Computed values

Within transition-state theory on optB88-vdW//r²SCAN+rVV10 (no better than guessing on published processes), the initial uptake of RuO4 with no inhibitor on bare ruthenium(0001) versus amorphous Ta2O5, OH coverage 4.7 nm⁻² (precursor at 10 Pa) (remark: r2SCAN+rVV10 missed its lab check on sticking probabilities; first steps on ideal surfaces, not a film's selectivity; one patch of a glass that a learned potential made; the limits are for a further step that takes 1 s or no time; the slab has a lower form; this approach missed its lab check on selectivity; uptake on Ru(0001) may be too high; uptake on Ta2O5 may be too low) is found to have a minimum log10 ratio of the uptake rate on Ru(0001) to that on Ta2O5 at 150 °C of 13.4, a minimum log10 ratio of the uptake rate on Ru(0001) to that on Ta2O5 at 250 °C of 11.8, a minimum log10 ratio of the uptake rate on Ru(0001) to that on Ta2O5 at 350 °C of 10.6, an upper limit of log10 of the uptake rate on Ru(0001) over that on Ta2O5 at 150 °C of 22.6, an upper limit of log10 of the uptake rate on Ru(0001) over that on Ta2O5 at 250 °C of 21.6 and an upper limit of log10 of the uptake rate on Ru(0001) over that on Ta2O5 at 350 °C of 21.0.